DFT results

- Ga9Pt2Sc3 (No. 71): r2SCAN distance between nearest gallium atoms 2.42 Å, shortest Pt–Ga bond length 2.53 Å, shortest Sc–Ga bond length 2.95 Å
- InMgSm (No. 189): r2SCAN mean Sm Bader volume 23.1 Å³, mean Mg Bader volume 9.2 Å³, mean In Bader volume 46.8 Å³
- Cs2InV2F7 (I4/mmm): r²SCAN+U shifted to the HSE06 gap direct absorption onset at α = 1 μm⁻¹ 3.91 eV, theoretical absorption onset energy minus bandgap 1.04 eV, direct absorption onset at α = 10 μm⁻¹ 4.97 eV, α_direct at λ = 589 nm 0.00 per μm, ideal solar cell efficiency for a 0.5 μm thick absorber with direct absorption only 2.2 %
- Rb2HgPo (Fm-3m): r²SCAN + SOC energy separation of the spin-split valence bands 0.00 meV, valence-band spin-splitting strength αv 0.00 eV Å, spin-orbit-induced spin splitting in the conduction band 0.00 meV, CB spin-splitting coefficient α 0.00 eV Å
- Cs2CuBr5 (I4mm): r²SCAN+rVV10 shortest Cu–Br bond length 2.38 Å, shortest Cs–Br bond length 3.66 Å
- IrNi6Mo2 (No. 69): r2SCAN reflectivity for light of wavelength 450 nm 66 %, reflectivity for light of wavelength 550 nm 65 %, reflectivity for light of wavelength 633 nm 64 %, reflectivity for light of wavelength 650 nm 64 %
- AlAuPdSc (No. 216): r2SCAN electron occupation of the 3p subshell per aluminum atom 2.5, centroid of the occupied Al 3p PDOS (EF = 0) -3.39 eV
- PbMnPa2O8 (Cmmm): r2SCAN average manganese spin moment with its induced spin polarisation included 3.2 Bohr magnetons
- Sc3Rh7As4 (C2/m): r2SCAN volume-normalised absorption cross-section of a small spherical particle in water over 400–700 nm 13 μm²/μm³, volume-normalised absorption cross-section of a small spherical particle in water over 700–1350 nm 4.6 μm²/μm³
- NpPbLiCl6 (No. 163): r²SCAN+U m(Np) 3.70 Bohr magnetons
- YHf3Pd12 (P4/mmm): r2SCAN V/N 16.1 A^3/atom
- AgCu5 (No. 65): r2SCAN V/N 12.4 A^3/atom
- TaH2 (No. 225): r2SCAN spectral position of the reflectivity minimum 480 nm, reflectance at the dip 41 %
- Ca3Ce2NpN6 (C2/m): r2SCAN electron occupation of the 5f subshell per neptunium atom 3.8, neptunium 5f band centre (filled states only, valence band top at zero) -0.78 eV, electron occupation of the 2p subshell per nitrogen atom 4.2, nitrogen 2p band centre (filled states only, valence band top at zero) -2.29 eV
- C6H10CuN8O6 (No. 2): r²SCAN+rVV10 shortest N–H bond length 1.02 Å, shortest C–O bond length 1.23 Å, shortest C–N bond length 1.35 Å, shortest Cu–N bond length 1.98 Å
- Ga4FeLa (No. 63): r2SCAN V/N 18.8 A^3/atom
- AgMg2GaSe4 (I-42m): r²SCAN+rVV10 electron occupation of the 4d subshell per silver atom 9.9, silver 4d band centre (filled states only, valence band top at zero) -2.64 eV, electron occupation of the 4s subshell per gallium atom 1.0, gallium 4s band centre (filled states only, valence band top at zero) -7.28 eV, electron occupation of the 4p subshell per gallium atom 1.7, electron occupation of the 4p subshell per selenium atom 5.0
- SnPbSe2 (No. 123): r²SCAN+rVV10 electron occupation of the 4p subshell per selenium atom 4.5, centroid of the occupied Se 4p PDOS (EF = 0) -3.26 eV
- GaNi2LaP (No. 129): r2SCAN Fermi-level density of states 0.57 per eV per atom
- V2Ca2O7 (No. 2): r2SCAN C44 26.7 GPa, C55 52.5 GPa, C66 35.5 GPa, C14 1.5 GPa, C15 -20.2 GPa, C16 -26.6 GPa
- CrBiO4 (No. 14): HSE06 max. abs. magnetic moment per Cr atom (within atomic spheres) 0.79 Bohr magnetons
- ScAgCaTe3 (No. 11): r²SCAN+rVV10 V/N 27.7 A^3/atom
- KPSeS2 (No. 71): r²SCAN+rVV10 VB1–VB2 splitting 0.00 eV
- PtCo2 (No. 141): r2SCAN (remark: metallic, and in good metals electrons carry most of the heat) K/G 2.36, vl 5.04 km s⁻¹, transverse acoustic velocity 2.62 km s⁻¹, mean sound speed 2.94 km s⁻¹, Debye temperature 376 K, κL,min 1.1 W m-1 K-1